Calculated properties

Q: What does LAK give for a Fe-for-Si substitution in tetragonal SiS$_{2}$ (25% Fe substitution) (remark: doubtful: it relaxed to a cell whose proportions differ from the given one's by over 8%)?
A: The net spin moment of the cell is 4 μB and the largest spin moment on one atom is 3.508 μB.

Q: What does r2SCAN give for a Ba-for-K substitution in NbKRb$_{2}$O$_{4}$ (I$\bar{4}$2m) (1-in-4 replacement) (remark: doubtful)?
A: The net spin moment of the cell is 0.185 μB and the largest spin moment on one atom is 0.018 μB.

Task: estimate the r2SCAN+D3(BJ)-ATM result for a neutral missing P atom (site 4 of 4) in In$_{6}$P$_{4}$AsSb (C2) (cell size N$_{atoms}$ = 36) (remark: doubtful: the moment doesn't fit the electron count, so bands are partly filled on this k-mesh).
Answer: net spin moment of the cell 0.833 μB and largest spin moment on one atom 0.053 μB

Task: estimate the TPSSh result for a substitutional Be dopant (site 2 of 3) in open-framework Si (Si24) (1.67% Be substitution).
Answer: net spin moment of the cell 0.000 μB and largest spin moment on one atom 0.077 μB

Q: What does r2SCAN give for a Pt-for-Zn substitution in ZnSiO$_{3}$ ilmenite (25% Pt substitution)?
A: The net spin moment of the cell is 2 μB and the largest spin moment on one atom is 1.275 μB.

Task: estimate the HSE06 result for a Si-for-Cr substitution in rock-salt CrN (1-in-16 replacement) (remark: not the ground state; doubtful).
Answer: net spin moment of the cell 44.41 μB

Q: What does LDA give for a neutral missing Br atom in AcBr$_{2}$I (Cmcm) (cell size N$_{atoms}$ = 24)?
A: The net spin moment of the cell is 0.998 μB and the largest spin moment on one atom is 0.084 μB.

Task: estimate the LDA result for a neutral missing In atom in Ga$_{3}$InTe$_{2}$Se$_{2}$ (R3m) (cell size N$_{atoms}$ = 32) (remark: doubtful: the moment doesn't fit the electron count, so bands are partly filled on this k-mesh).
Answer: net spin moment of the cell 0.555 μB and largest spin moment on one atom 0.082 μB